Simulation summary

crystal & space group & functional & result \\
\hline
Sc₃SiN & #221 & DFT (r2SCAN) & 11 component of the elastic stiffness tensor in Voigt notation 267 GPa; 12 component of the elastic stiffness tensor in Voigt notation 54.2 GPa; 44 component of the elastic stiffness tensor in Voigt notation 83.1 GPa \\
Mg2PdF8 & C2/m & DFT (r2SCAN) & 11 component of the elastic stiffness tensor in Voigt notation 136 GPa; 12 component of the elastic stiffness tensor in Voigt notation 34.7 GPa; 13 component of the elastic stiffness tensor in Voigt notation 51.7 GPa; 22 component of the elastic stiffness tensor in Voigt notation 176 GPa; 23 component of the elastic stiffness tensor in Voigt notation 45.1 GPa; 33 component of the elastic stiffness tensor in Voigt notation 134 GPa \\